Compound  Case  Functional  Remark  Result
a-SiO2 with an OH site density of 4.1 sites/nm²  Hf(NO3)4 adsorbed on a full inhibitor layer of bis(dimethylamino)dimethylsilane (bound by SiMe2(NMe2)2 + H* → SiC4H12N* + C2H7N; 2.1 per nm²), 1.45 nm² cell  transition-state theory on optB88-vdW//r2SCAN+rVV10  not checked against measurements; one patch of a glass that a learned potential made; the slab has a lower form; with estimated vibrations  log10 of the rate constant of molecular desorption in s⁻¹ (150 °C) 10.0; log10 of the rate constant of molecular desorption in s⁻¹ (250 °C) 11.5; log10 of the rate constant of molecular desorption in s⁻¹ (350 °C) 12.5
threefold-coordinated Ga atom with one dangling bond and three N neighbours, near the interface between Al2SiO5 and GaN(0001)  0.9 Å into the GaN from interface 1, the Ga face, (0001), of GaN against Al2SiO5, total charge +1, reaction: Ga-H + H on an anion → bare Ga + H2  HSE06  one path at one site in one model; not checked against measurements  reverse barrier 0.18 eV
a-InGaZnO (In:Ga:Zn = 3:1:1)  Zn atom (neighbours O at 1.91, 1.99 and 2.00 Å; H at 1.62 Å; nearest metal In at 3.01 Å; 1.62 Å from the defect) at an O vacancy holding one H (charge -1; as H on metal; the missing O was bonded to 2 In and 1 Zn; nearest metals Ga at 1.1 Å, Zn at 1.8 Å, Zn at 2.0 Å, In at 3.3 Å and Zn at 3.4 Å)  HSE06 ΔSCF on r2SCAN geometries  not checked against measurements; a learned potential made the glass; it may ionize in a larger cell; metals trap two of the electrons, and in HSE06 such forms are almost never as stable as charge +1; without the cell's charged background, about 0.2 eV higher per unit of positive charge  core-level Zn 2p binding-energy shift (relative to its element's mean in the defect-free film) -0.06 eV
amorphous InGaZnO4 of low density (5.53 g/cm³)  O atom (bonded to 2 In and 2 Zn; 2.67 Å from the defect) at an O vacancy holding two H (charge +2; as one H on metal and a hydroxyl; the missing O was bonded to 2 In, 1 Ga and 1 Zn; nearest metals Ga at 1.7 Å, Zn at 2.0 Å, In at 2.6 Å, In at 2.9 Å and Ga at 3.1 Å)  r2SCAN  such values missed their lab check; a learned potential made the glass  quadrupole coupling C_Q of ¹⁷O -1.78 MHz; field-gradient asymmetry η 0.56
gas-phase dissociative ionization e⁻ + SiMe2(OiPr) → SiMe(OiPr) + CH3⁺ + 2 e⁻  -  B2GP-PLYP-D3(BJ)//ωB97X-D3(BJ)  not checked against measurements  thermochemical threshold energy at 0 K 11.95 eV
the gas-phase ion-pair formation e⁻ + RuHCl3 → RuCl3⁺ + H⁻ + e⁻  -  PBE0-D3(BJ)//ωB97X-D3(BJ)  not checked against measurements; a ground state's spin is unsure  thermochemical threshold energy at 0 K 11.12 eV
SiF(CH2SiH3)3 + H2O → SiH3(CH3) + SiF(OH)(CH2SiH3)2 (in water)  undissociated molecules at 1 mol/L in pure water, no explicit solvent  LC-ωPBE-D3(BJ)/SMD//B3LYP-D4  checked against only a few measurements  Gibbs energy of reaction at 25 °C -87.9 kJ/mol
reaction Ru(cod)(CO)3(g) + 10 H2(g) → Ru(s) + 3 CO(g) + 8 CH4(g)  cod: 1,5-cyclooctadiene  optB88-vdW//rev-vdW-DF2  this method missed its lab check, putting depositions too far uphill  electronic reaction energy -5.64 eV; reaction free energy with each gas at 1 bar (200 °C) -5.42 eV; reaction free energy with each gas at 1 bar (300 °C) -5.62 eV; reaction free energy with each gas at 1 bar (400 °C) -5.78 eV
surface reaction Al(CH3)3F_ads → Al(CH3)2F_ads + CH3_ads on Al3Ta(110), Al termination  -  harmonic transition-state theory on RPBE//rev-vdW-DF2  -  log10 of the forward rate constant in s⁻¹ (200 °C) 8.7; log10 of the forward rate constant in s⁻¹ (300 °C) 9.3; log10 of the forward rate constant in s⁻¹ (400 °C) 9.7; log10 of the backward rate constant in s⁻¹ (300 °C, per site at unit coverages) 7.3
In2O3 in the amorphous phase  O atom (neighbours In at 2.08 Å (which has 5 O), In at 2.14 Å (5 O), In at 2.23 Å (5 O), In at 2.26 Å (6 O)), defect-free, quenched sample 3, 1 eV broadening, energy scale calibrated to ZnO's measured peak  LAK with a full core hole on r2SCAN geometries  such values missed their lab check; a learned potential made the glass  onset of the O K-edge absorption (where the cross-section reaches 0.25 Mb) 531.64 eV; centroid of the O K-edge absorption (over 528 to 548 eV) 538.27 eV; peak energy of the O K-edge absorption (1st of 3 peaks) 533.2 eV; peak energy of the O K-edge absorption (2nd of 3 peaks) 538.7 eV; peak energy of the O K-edge absorption (3rd of 3 peaks) 546.6 eV
coherent Ir(111)/Ru(0001) interface doped with H  most stable site, one solute atom per 0.77 nm², matched at 1:1 surface cells, rotated by 0°, Ru strained by 0.5% and 0.5%  r2SCAN  an idealized interface, with no sites tried inside the Ru  shortest H-Ru distance from the solute 1.90 Å; shortest H-Ir distance from the solute 2.01 Å; Bader charge of the H solute -0.13 e; Voronoi volume of the H solute 7.5 Å³
gas-phase reaction [InH2(NH2)]2 → 2 InH2(NH2)  -  a collision-limit estimate on CCSD(T)//PBE0-D3(BJ)  not checked against measurements  log10 of an upper bound on the high-pressure rate constant in s⁻¹ (200 °C) -3.5; log10 of an upper bound on the high-pressure rate constant in s⁻¹ (300 °C) 0.5; log10 of an upper bound on the high-pressure rate constant in s⁻¹ (400 °C) 3.3